Computed values

Task: estimate the r2SCAN-D4//PBE0-D3(BJ) result for the gas-phase reaction Zr(OtBu)4 + HF → ZrF(OtBu)3 + tBuOH (remark: not checked against measurements).
Answer: ΔH(298 K) of reaction -48.3 kJ/mol

Q: What does transition-state theory on r2SCAN+rVV10 (no better than guessing on published processes) give for the initial uptake of tricarbonyl(trimethylenemethane)ruthenium after the inhibitor bis(dimethylamino)dimethylsilane (100 Pa; a layer with a one-molecule gap in each cell wherever it stays, which leaves SiOCH with none) on adsorbate-free Ru(0001) against model SiOCH (methylated a-SiO2, 2.8 Si-bound CH3 and 1.4 OH per square nanometre) (partial pressure of the precursor: 10 Pa) (remark: this method missed its lab check on sticking probabilities; first steps on ideal surfaces, not a film's selectivity; one patch of a glass that a learned potential made; the limits are for a further step that takes 1 s or no time; the slab may have a lower form; this approach missed its lab check on selectivity; uptake on Ru(0001) may be too high; uptake on SiOCH may be too low)?
A: The log10 uptake-rate ratio, Ru(0001) over SiOCH, at 250 °C (lower bound) is 9.7, the log10 uptake-rate ratio, Ru(0001) over SiOCH, at 350 °C (lower bound) is 8.9, the upper limit of the common logarithm of the uptake rate on Ru(0001) divided by that on SiOCH, 250 °C is 11.1 and the upper limit of the common logarithm of the uptake rate on Ru(0001) divided by that on SiOCH, 350 °C is 12.2.

Task: estimate the DD-r2SCAN result for Fe at an interstitial site in diamond cubic Si (Fd-3m) (lowest-energy configuration for each charge state).
Answer: relaxation volume in charge state 0 0.7 Å3, rate of change of formation energy with (001) in-plane biaxial tensile strain at charge 0 -5 meV/% and dE_f/dε (uniaxial stress ∥ [110], tensile ε > 0, q = 0) -2 meV/%

Task: estimate the DFT-HSE06 result for W-site Au in free-standing 2H-WSe2 single layer (remark: the spin is unsure; such sites, shapes and spins missed their lab check).
Answer: total spin moment, charge state -1 2 μB

Task: estimate the HSE06-D3(BJ)//r2SCAN+rVV10 result for the reaction [C2H3O2]* + Mo(PhEt)2 → [C2H3O2]Mo(PhEt)* + PhEt (Mo(PhEt)2 = bis(ethylbenzene)molybdenum) at a full inhibitor layer of acetic acid (bound by AcOH + OH* → C2H3O2* + H2O; 5.4 per nm²), less one molecule per cell, on amorphous Al2O3 with 7.2 OH per nm² (1.11 nm² cell) (remark: not checked against measurements; a higher saddle may lie on the way; an unconfirmed saddle; one patch of a glass that a learned potential made; the reference layer relaxed to a lower form; the slab has a lower form).
Answer: apparent barrier (transition state vs. separated reactants) 0.93 eV and activation barrier relative to the adsorbed state 1.64 eV

Q: What does r2SCAN+rVV10 give for a slab model of the orthorhombic Pca21 Hf0.5Zr0.5O2 (100) surface (free-standing, 6 cation layers) ([001] polar axis, Hf and Zr on alternating atomic planes, NH3 adsorbed on both surfaces at 2 per 26 Å² each) (remark: not checked against measurements; sensitive to the arrangement of H)?
A: The vacuum level step across the film (positive-polarization side minus negative-polarization side) is -0.71 eV and the ionization energy shift with respect to the bare film (referenced to the bulk band edge, average of both faces) is -3.38 eV.

Q: What does DFT-r2SCAN give for interstitial C next to interstitial O in 4H-SiC (P63mc) (4H polytype, charge 0, C1 symmetry, local vibrational mode: the 5th highest of 6, mostly of atoms other than the defect's C and O, in a phonon gap) (remark: its lab check passed, but had no case like this)?
A: The harmonic isotopic shift Δν relative to ¹²C on ¹³C labeling of the defect's C atom is -1.7 1/cm.

Q: What does CCSD(T)//ωB97X-D3(BJ) give for the gas-phase dissociation GaH2(SMe) → GaH(SMe) + H (remark: not checked against measurements)?
A: The bond dissociation energy at 0 K is 3.40 eV.

Q: What does ωB97M-V without VV10//ωB97X-D3(BJ) give for gaseous AlMe2I (name: iododimethylaluminium) (remark: not checked against measurements)?
A: The static electronic polarizability (α_xx + α_yy + α_zz)/3 is 13.0 Å3.

Task: estimate the RPBE//rev-vdW-DF2 result for Si adatom overlayer on Cu(111) (surface cell area 0.9 nm²).
Answer: adlayer formation energy per adsorbate at 1.1/nm², with gaseous SiH4 and H2 as reference states 0.68 eV, adlayer formation energy per adsorbate at 13.3/nm², with gaseous SiH4 and H2 as reference states -0.07 eV and adlayer formation energy per adsorbate at 14.4/nm², with gaseous SiH4 and H2 as reference states -0.07 eV

Q: What does r2SCAN+rVV10 give for pseudomorphic Os/Pt(110) (3 ML film) (remark: the program warned about an electronic state; the slab's magnetism may be an artefact)?
A: The workfunction is 4.65 eV, the nearest-neighbour distance between first-layer atoms and substrate Pt atoms is 2.72 angstrom, the net Bader charge per atom of the first layer is 0.27 e, the layer-resolved Hirshfeld spin moment per atom of the top layer, absolute value is 0.02 μB and the d-band center (ε_d) of the topmost layer relative to E_F is -1.77 eV.

Task: estimate the PBEsol on r2SCAN+rVV10 geometries result for Hf-substituted perovskite SrTiO3 (4 Hf on Ti sites per 8 formula units) (Cc (No. 9), one stress-free SQS cell, pseudocubic setting with a ≤ b ≤ c) (remark: this method missed its lab check).
Answer: ion-clamped dielectric constant in the a direction 5.14, relative permittivity at optical frequencies for E ∥ b 5.11 and ε_∞ (E ∥ c) 5.11

Task: estimate the detailed balance with unit sticking on r2SCAN+rVV10//rev-vdW-DF2 result for SiI2 on Si-terminated TaSi2(10-12) (remark: the same calculation in rev-vdW-DF2 missed its lab check on binding energies; some starts fell apart, so it may be short-lived).
Answer: lg(k_des/s⁻¹) at T = 200 °C -9.0, lg(k_des/s⁻¹) at T = 300 °C -4.5 and lg(k_des/s⁻¹) at T = 400 °C -1.3

Q: What does ωB97M-V//ωB97X-D3(BJ) give for gaseous C6F5 (name: pentafluorophenyl radical) (remark: a ground state's spin is unsure; spin-contaminated)?
A: The E(cation, optimized) − E(cation, neutral geometry) is -0.35 eV.

Q: What does r2SCAN+rVV10 give for H2 on the bare RuAl(110) surface (adsorbed as the whole molecule, 1.00 per square nanometre) (remark: this method missed its lab check; partly dissociated, with a bond stretched by over 18%)?
A: The adsorbate binding energy E_b (more negative = stronger binding) is -0.94 eV.

Task: estimate the HSE06 on r2SCAN geometries result for an O atom (bonded to 1 In and 2 Ga; 2.60 Å from the defect) at interstitial H (charge -1; as a hydroxyl; nearest metals Ga at 2.4 Å, In at 2.6 Å, In at 2.7 Å, Ga at 2.8 Å and Ga at 2.9 Å) in indium gallium oxide (amorphous, 1 In per 1 Ga) (remark: such values missed their lab check; a learned potential made the glass; the structure isn't a minimum in HSE06; metals trap two of the electrons, and in HSE06 such forms are almost never as stable as charge +1; includes a lasting rearrangement of the glass).
Answer: ¹⁷O quadrupolar coupling constant C_Q 6.39 MHz

Q: What does DFT-r2SCAN give for an O atom (bonded to 1 In and 3 Zn; 3.04 Å from the defect) at an O vacancy (charge 0; the missing O was bonded to 1 In, 2 Ga and 1 Zn; nearest metals In at 1.2 Å, Ga at 1.7 Å, Ga at 2.3 Å, Zn at 2.6 Å and In at 3.6 Å) in a-InGaZnO4 cooled at a rate of 270 × 10¹² K/s (remark: such values missed their lab check; a learned potential made the glass)?
A: The ¹⁷O quadrupolar coupling constant C_Q is -2.18 MHz and the η (EFG) is 0.81.

Q: What does RPBE//rev-vdW-DF2 give for adsorbed layer of F atoms on Si-terminated NiSi2(111) (surface cell area 1.15 nm²) (remark: not checked against measurements; the surface itself rearranges; at best metastable in rev-vdW-DF2; may be far too high, as forms that rebuild the surface were set aside)?
A: The average formation energy per adsorbate at a coverage of 15.6 nm⁻², relative to gas-phase F2 is -3.50 eV.

Task: estimate the DFT-HSE06 result for O-site S in monoclinic ZrO2 (oxygen site having 3 zirconium neighbours, mean distance 2.09 Å, excess of spin-up over spin-down worth 1 μB at charge +5 and 0 μB at charge +4, charge +4 relaxed to a metastable form) (remark: it has rearranged away from the named sites; one charge is never the lowest (negative U); an unsure charge correction; the host also self-traps holes; such barriers missed their lab check, and real ones can be far lower).
Answer: classical activation energy for hole capture at charge +4, from the CC diagram 0.07 eV and Marcus activation energy for hole capture by the defect in charge state +4 0.08 eV

Q: What does DD-PBE0 give for an O2 molecule at an interstitial site in amorphous InGaZnO with an In:Ga:Zn ratio of 1:1:2 (void-adjacent site where it sits as triplet O2 in charge state 0, neither O bonded to a metal, E_F at the CBM, relative to O2 gas) (remark: a learned potential made the glass; not checked against measurements, and a related check on crystals missed; without dispersion; one site in one model)?
A: The E^f (q = 0) is 0.51 eV, the E^f (q = -1) is -0.91 eV and the E^f (q = -2) is -1.48 eV.

Q: What does DFT-PBEsol give for randomly placed C atoms on N sites in Mo2N (I41/amd) (3.1 per 100 lattice sites, or 9% of the N sites) (remark: the perfect host distorts too; even the perfect host changes shape in PBEsol, so it may not keep this structure)?
A: The crystallographic density D_x is 9.57 g/cm3 and the ΔV/V_0 vs. the defect-free crystal with equal site count (uncertainty ≥ 0.5 percentage points) is 0.1 %.

Task: estimate the ωB97M-V//ωB97X-D3(BJ) result for the gas-phase dissociative ionization e⁻ + AsHMe → AsH⁺ + CH3 + 2 e⁻ (remark: not checked against measurements).
Answer: thermodynamic energy threshold E_thr at 0 K 11.95 eV

Q: What does DLPNO-CCSD(T)/CBS//B3LYP-D4 plus ωB97M-V/SMD solvation with no outer waters give for the aqueous equilibrium [Ge(H2O)4]²⁺ + Cl⁻ ⇌ [GeCl(H2O)2]⁺ + 2 H2O (remark: the same calculation in ωB97M-V/SMD missed its lab check; the method's mean absolute error on like measurements is 9.5 log units)?
A: The binding constant expressed as log10 K at 25 °C is 17.5.

Q: What does DFT-r2SCAN give for an extra Mg atom in amorphous SiBCN with 8% H (charge +2, mean over cells' lowest sites) (remark: the glass is a bond-switching model; the guest binds to a flaw of the glass in some cells)?
A: The Mg Bader charge is 1.73 e and the net magnetic moment (spin) is 0 μB.

Task: estimate the PBE0-D3(BJ)//ωB97X-D3(BJ) result for cleavage of the MoF–OH bond in gas-phase MoF(OH) (remark: not checked against measurements).
Answer: bond dissociation energy at 0 K 4.07 eV

Task: estimate the harmonic transition-state theory on RPBE//rev-vdW-DF2 result for the reaction TiBr2* + H* → TiBr* + HBr* on Si-terminated TiSi(210) (axes b < c < a) (remark: the saddle is mainly another motion than the bond's breaking).
Answer: log10 of the forward rate constant in s⁻¹ at 200 °C, per site at unit coverages -10.8, log10 of the forward rate constant in s⁻¹ at 300 °C, per site at unit coverages -6.3, log10 of the forward rate constant in s⁻¹ at 400 °C, per site at unit coverages -3.2 and log10 of the reverse rate coefficient in s⁻¹ per surface site at 300 °C, for unit coverages of the reacting species 11.1

Task: estimate the r2SCAN on r2SCAN+rVV10 geometries result for intact adsorbed aniline on hydroxylated monoclinic HfO2(-111) surface (2.3 terminal OH/nm², 2.3 bridging OH/nm²) (areal coverage of 0.76 per square nanometer).
Answer: ΔE_vac (adsorbate-covered minus adsorbate-free surface) -0.56 eV

Task: estimate the DFT-HSE06 result for H_i near the a-SiO2/a-InGaZnO4 interface (amorphous InGaZnO4 layer, 0.6 Å away from interface 2, bonded to 1 oxygen atom(s) when the charge is +1 and 1 when it is -1) (remark: one site in one model).
Answer: integrated spin density in charge state 0 1 μB, closest-neighbor bond length of the H atom, to Zn, charge state 0 1.943 angstrom, atomic charge of H in the intrinsic atomic orbital basis, charge state 0 -0.06 e and Hirshfeld spin on the main spin-bearing atom, H, q = 0 0.50 μB

Task: estimate the r2SCAN-D4//ωB97X-D3(BJ) result for the polar dissociation of an isolated ZrCl3(NCO) molecule to ZrCl3⁺ and NCO⁻ by electron impact (remark: not checked against measurements).
Answer: thermodynamic energy threshold E_thr at 0 K 9.39 eV

Q: What does r2SCAN on r2SCAN+rVV10 geometries give for a surface O atom (bonded to Si, and to Hf of the adsorbate; 0.3 Å below the adsorbate-free surface's top heavy atom) beside the adsorbed product of the step O-Hf(NEtMe)3* + H2 → O-HfH(NEtMe)2* + HNEtMe (earlier: Hf(NEtMe)4 binds at O-H and loses NEtMe as HNEtMe) on hydroxylated α-cristobalite SiO2(101) (single silanols, 4.9 OH/nm²) (areal coverage of 0.61 per square nanometer) (remark: the product may have lower forms)?
A: The ground-state partial charge on O from Bader analysis is -1.48 e and the O Bader charge (core-hole state, incl. hole charge) is -0.84 e.

Task: estimate the vdW-DF2 result for AlCl3 adsorbed on the Ru(0001)(2×2)-O surface with O in hcp hollows at 1/4 ML (adsorbed as the whole molecule, 0.99 per square nanometre) (remark: not checked against measurements).
Answer: energy of adsorption from half an isolated Al2Cl6 molecule -1.47 eV

Task: estimate the PBE0-D3(BJ)//ωB97X-D3(BJ) result for the gas-phase ion-pair formation e⁻ + TiCp2Cl → TiCpCl⁺ + Cp⁻ + e⁻ (remark: not checked against measurements).
Answer: thermodynamic energy threshold E_thr at 0 K 8.58 eV